LAK on r²SCAN geometries predicts that a Zn atom (bonded to 3 O; to 4 O without the defect; 1.93 Å from the defect) at an O vacancy (charge 0; the missing O was bonded to 2 Ga and 2 Zn; nearest metals Ga at 1.5 Å, Zn at 1.8 Å, Zn at 1.9 Å, Ga at 2.4 Å and Zn at 3.5 Å) in amorphous InGaZnO4 cooled from the melt at 3 K/ps (remark: such values missed their lab check; a learned potential made the glass) has a ⁶⁷Zn NQCC (C_Q) of 24.0 MHz.
LAK on r²SCAN geometries gives a Zn atom (bonded to 4 O; 2.82 Å from the defect) at an O vacancy holding two H (charge +2; as one H on metal and a hydroxyl; the missing O was bonded to 2 In and 2 Zn; nearest metals Zn at 1.8 Å, Zn at 2.3 Å, In at 2.5 Å, In at 2.6 Å and Zn at 2.8 Å) in amorphous In-Zn mixed oxide with a molar In-to-Zn ratio of 1:3 (remark: such values missed their lab check; a learned potential made the glass; the sign means little, as η is near 1) a ⁶⁷Zn NQCC (C_Q) of 22.1 MHz.
DFT (r2SCAN) gives a Zn atom (bonded to 4 O; 2.43 Å from the defect) at interstitial H (charge -1; as a hydroxyl; nearest metals Zn at 2.4 Å, Zn at 2.5 Å, In at 2.7 Å, Zn at 2.8 Å and Zn at 3.3 Å) in a-InGaZnO (In:Ga:Zn = 1:1:2) (remark: such values missed their lab check; a learned potential made the glass; metals trap two of the electrons, and in HSE06 such forms are almost never as stable as charge +1; includes a lasting rearrangement of the glass) a ⁶⁷Zn NQCC (C_Q) of 18.0 MHz and a quadrupole asymmetry parameter η of 0.25.
DFT (r2SCAN) predicts that a Zn atom (with a share of the trapped electrons; neighbours O at 2.02, 2.03 and 2.10 Å; nearest metal Ga at 2.52 Å; 1.68 Å from the defect) at an O vacancy (charge 0; the missing O was bonded to 1 Ga and 2 Zn; nearest metals Ga at 1.6 Å, Zn at 1.7 Å, Zn at 2.4 Å, Zn at 2.8 Å and Zn at 2.8 Å) in amorphous Ga-Zn mixed oxide with a molar Ga-to-Zn ratio of 1:5 (remark: such values missed their lab check; a learned potential made the glass) has a ⁶⁷Zn NQCC (C_Q) of 11.1 MHz and a quadrupole asymmetry parameter η of 0.33.
DFT (r2SCAN) predicts that a Zn atom (bonded to 4 O; 3.86 Å from the defect) at an O vacancy holding one H (charge -1; as H on metal; the missing O was bonded to 2 Ga and 1 Zn; nearest metals Ga at 1.8 Å, Zn at 2.0 Å, Ga at 2.4 Å, Zn at 2.5 Å and Zn at 3.1 Å) in a-InGaZnO (In:Ga:Zn = 1:3:6) (remark: such values missed their lab check; a learned potential made the glass; it may ionize in a larger cell; metals trap two of the electrons, and in HSE06 such forms are almost never as stable as charge +1) has a ⁶⁷Zn NQCC (C_Q) of 27.6 MHz and a quadrupole asymmetry parameter η of 0.61.
DFT (r2SCAN) predicts that a Zn atom (bonded to 4 O at 1.87 to 2.07 Å) in a-InGaZnO (In:Ga:Zn = 3:1:2) (pristine structure from quench run 1) (remark: such values missed their lab check; a learned potential made the glass) has a ⁶⁷Zn NQCC (C_Q) of -29.8 MHz and a quadrupole asymmetry parameter η of 0.61.
LAK on r²SCAN geometries predicts that a Zn atom (bonded to 4 O; 2.45 Å from the defect) at interstitial H (charge -1; as a hydroxyl; nearest metals Zn at 2.4 Å, Ga at 2.5 Å, Zn at 2.6 Å, Ga at 2.7 Å and Zn at 2.7 Å) in amorphous In-Ga-Zn oxide (In:Ga:Zn = 1:2:1) (remark: such values missed their lab check; a learned potential made the glass; it may ionize in a larger cell; metals trap two of the electrons, and in HSE06 such forms are almost never as stable as charge +1) has a ⁶⁷Zn NQCC (C_Q) of 17.1 MHz.
LAK on r²SCAN geometries predicts that a Zn atom (bonded to 4 O; 3.73 Å from the defect) (the higher in coupling of 2 such) at an O vacancy holding one H (charge +1; as H on metal; the missing O was bonded to 4 Zn; nearest metals Zn at 2.0 Å, Zn at 2.0 Å, Zn at 2.0 Å, Zn at 3.0 Å and Zn at 3.4 Å) in amorphous In-Ga-Zn oxide (In:Ga:Zn = 1:1:4) (remark: such values missed their lab check; a learned potential made the glass) has a ⁶⁷Zn NQCC (C_Q) of 17.5 MHz.
LAK on r²SCAN geometries predicts that a Zn atom (bonded to 4 O; 3.71 Å from the defect) at an O vacancy holding one H (charge +1; as H on metal; the missing O was bonded to 2 Ga and 2 Zn; nearest metals Ga at 1.7 Å, Zn at 2.5 Å, Zn at 2.7 Å, Zn at 3.4 Å and Ga at 3.6 Å) in amorphous Ga-Zn mixed oxide with a molar Ga-to-Zn ratio of 1:2 (remark: such values missed their lab check; a learned potential made the glass; includes a lasting rearrangement of the glass) has a ⁶⁷Zn NQCC (C_Q) of 19.2 MHz.
LAK on r²SCAN geometries predicts that a Zn atom (bonded to 4 O; 2.83 Å from the defect) at interstitial H (charge -1; as H on metal; nearest metals Zn at 1.6 Å, In at 2.0 Å, Zn at 2.8 Å, Zn at 3.5 Å and Zn at 3.6 Å) in a-InGaZnO (In:Ga:Zn = 2:1:2) (remark: such values missed their lab check; a learned potential made the glass; usually not the lowest form at this charge) has a ⁶⁷Zn NQCC (C_Q) of 38.4 MHz.
LAK on r²SCAN geometries predicts that a Zn atom (bonded to 4 O at 1.92 to 2.13 Å) (the lower in coupling of 2 such) in a-InGaZnO (In:Ga:Zn = 2:1:3) (pristine structure from quench run 2) (remark: such values missed their lab check; a learned potential made the glass; the sign means little, as η is near 1) has a ⁶⁷Zn NQCC (C_Q) of -25.9 MHz.
LAK on r²SCAN geometries predicts that a Zn atom (bonded to 4 O at 1.92 to 2.00 Å) in amorphous In-Zn mixed oxide with a molar In-to-Zn ratio of 5:1 (pristine structure from quench run 2) (remark: such values missed their lab check; a learned potential made the glass) has a ⁶⁷Zn NQCC (C_Q) of -21.1 MHz.